Formula; Space group; Case; Functional; Result; experimental value
MnTiO(PO4); C2/c; -; DFT (r2SCAN); "mass per unit volume 3.81 g/cm^3; decomposition energy (negative if stable) 46 meV atom⁻¹; E_coh per atom 5.79 eV per atom"; -
BaSiH3; C2/m; -; hybrid DFT (HSE06); volume 17 Å3/atom; -
CsAuS; Pnma; -; HSEsol; volume 38 Å3/atom; -
CoMoP; P-62m; -; DFT (r2SCAN); magnetization M 0.1 μB per atom; -
chalcopyrite GaLiTe2; I-42d; -; hybrid DFT (HSE06); theoretical band gap 2.5 eV; band gap 2.31 eV (chalcopyrite)
Al5CuZr2; I4/mmm; -; DFT (PBE); "mass per unit volume 4.70 g/cm^3; decomposition energy (negative if stable) -11 meV atom⁻¹; E_coh per atom 4.61 eV per atom; electronic DOS g(EF) 0.29 per eV per atom"; -
GaScCs2Br6; Fm-3m; -; r2SCAN+rVV10; "mass per unit volume 4.10 g/cm^3; E_coh per atom 3.52 eV per atom"; -
YAuAl; Pnma; -; DFT (r2SCAN); E_f -0.9 eV per atom; -
Mg2H7B; C2; -; hybrid DFT (HSE06); theoretical band gap 4.5 eV; -
IrMg; Pm-3m; -; DFT (r2SCAN); bulk modulus K 159 GPa; -
tetragonal antiperovskite Cr3AsN; -; -; DFT (PBE); E_f -0.3 eV per atom; -
Rb2MgFeF6; I4/mmm; element: Fe; PBEsol+U+V; "average linear-response Hubbard U 6.54 eV; average metal–ligand intersite Hubbard V from linear response 1.49 eV; d-orbital contribution to the valence band maximum from PBEsol+U+V 83 %"; -
K2Ti6O13; C2/m; -; r2SCAN+rVV10; E_f -3.2 eV per atom; -
MnLi4OCl4; P-3m1; -; DFT (r2SCAN); magnetization M 0.0 μB per atom; -
FeLaO4; I41/amd; -; r2SCAN+U; E_f -2.2 eV per atom; -
FeCuRbF7; C2; -; r2SCAN+U; "mass per unit volume 3.78 g/cm^3; decomposition energy (negative if stable) 11 meV atom⁻¹"; -